Simulation summary

1. Rb3V2Cl9 (P63/mmc): r2SCAN+U+rVV10 formation enthalpy -1.9 eV/atom
2. BaSn2Sb2 (R-3m), 121Sb Mössbauer spectrum: r2SCAN+rVV10 chemical isomer shift of antimony with respect to InSb 0.18 mm/s, eQV_zz(Sb) 3.54 mm/s, V_zz at the Sb nucleus -8.08 ×10²¹ V/m², electric field gradient asymmetry η at the antimony nucleus 0.00
3. Al2Rh3V (#123): r2SCAN mean atoms-in-molecules (AIM) basin volume for V 10.1 Å3, mean atoms-in-molecules (AIM) basin volume for Rh 20.1 Å3, mean atoms-in-molecules (AIM) basin volume for Al 4.9 Å3
4. Ag2NaCsI4 (#23): HSE06 calculated bandgap energy 3.1 eV
5. Ba7Au3 (P63mc): r2SCAN formation enthalpy -0.5 eV/atom
6. SiO2 (#58): r2SCAN energy above the hull (EAH) 10 meV per atom, cohesive energy 6.46 eV/atom, density 2.12 g/cm^3 [experiment: SiO2 (amorphous, fused quartz glass): density 2.2 g/cm³ (293 K); SiO2 (phase not stated): cohesive energy 1864.9 kJ/mol (standard enthalpy of atomization)]
7. Cu2RhTeO6 (P-1): r2SCAN+U E_VBM − E_VBM(opposite spin) 0.19 eV, spin splitting between the conduction band edges 0.68 eV
8. Sn3Au8Ca (#160): r2SCAN reflectivity at 450 nm 56 %, reflectivity at 550 nm 63 %, reflectivity at 633 nm 64 %, reflectivity at 650 nm 64 %